Compound & Symmetry & Theory & Formation enthalpy [eV/atom] \\
\hline
cubic BaNa$_2$Mg & Fm$\bar{3}$m & DFT-r2SCAN & 0.07 \\
cubic Sr$_2$AuAs & Fm$\bar{3}$m & PET-OMAD-S (machine-learned potential) & -0.94 \\
rhombohedral CaZnBr$_2$ & R$\bar{3}$m & PET-OMat-S (machine-learned potential) & -1.40 \\
tetragonal Co$_4$Ni$_2$AlIn$_5$ & I4/mmm & DFT-HSE06 & 0.09 \\